DFT results

[r²SCAN] Cs2Li2SeTe (P4mm): reciprocal of the direction-averaged inverse hole effective mass = 0.915 m_e
[GGA-PBEsol] Ba4P2ClBr (P2/m) (remark: doubtful): reciprocal of the direction-averaged inverse hole effective mass = 1.323 m_e
[GGA-PBEsol] AgGa₂S₃I (Cm): reciprocal of the direction-averaged inverse hole effective mass = 0.933 m_e, Hill shear modulus = 18.79 GPa, Hill Young's modulus EH = 48.78 GPa, isotropic Poisson ratio (VRH) = 0.298, longitudinal sound speed in the polycrystalline material = 3.735 km/s
[r²SCAN] K2AgLiTeSe (I212121) (remark: doubtful): reciprocal of the direction-averaged inverse hole effective mass = 0.541 m_e
[LAK] Sr₂PbO₄ (strontium orthoplumbate) (Cmce) (remark: doubtful): reciprocal of the direction-averaged inverse hole effective mass = 0.784 m_e
[r²SCAN] W₂CrSe₄Te₂ (P3m1) (remark: not the ground state; doubtful): reciprocal of the direction-averaged inverse hole effective mass = 1.485 m_e
[PBEsol+D3] RbPbSbCl₆ (P312) (remark: doubtful: it relaxed to a cell whose proportions differ from the given one's by over 8%): reciprocal of the direction-averaged inverse hole effective mass = 2.095 m_e, Hill shear modulus = 3.20 GPa, Hill Young's modulus EH = 9.04 GPa, C11 = 27.40 GPa, C12 = 22.07 GPa
[MS2] half-Heusler HfRhAs (F-43m): reciprocal of the direction-averaged inverse hole effective mass = 0.264 m_e
[r²SCAN] BeCdSe₂ (Cm): reciprocal of the direction-averaged inverse hole effective mass = 0.376 m_e
[PBEsol+U] ordered Hg₀.₅Zn₀.₅S (Cm): reciprocal of the direction-averaged inverse hole effective mass = 0.219 m_e
[r²SCAN] CdZn6S7 (R3m): reciprocal of the direction-averaged inverse hole effective mass = 0.633 m_e
[HSE] Ca₃MoO₆ (R3) (remark: doubtful): reciprocal of the direction-averaged inverse hole effective mass = 4.678 m_e
[LDA] K2MgGeSe4 (I-42m) (remark: doubtful): reciprocal of the direction-averaged inverse hole effective mass = 1.124 m_e
[r²SCAN] SnGe₄S₂Se₃ (R3m) (remark: doubtful: it relaxed to a cell whose proportions differ from the given one's by over 8%): reciprocal of the direction-averaged inverse hole effective mass = 0.404 m_e
[rSCAN] CsRbNaP (P6₃mc) (remark: doubtful): reciprocal of the direction-averaged inverse hole effective mass = 1.318 m_e
[rVV10] PbGe₂SeTe₂ (P3m1): reciprocal of the direction-averaged inverse hole effective mass = 0.285 m_e, Hill shear modulus = 19.08 GPa, Hill Young's modulus EH = 48.26 GPa, C11 = 76.72 GPa, C12 = 20.39 GPa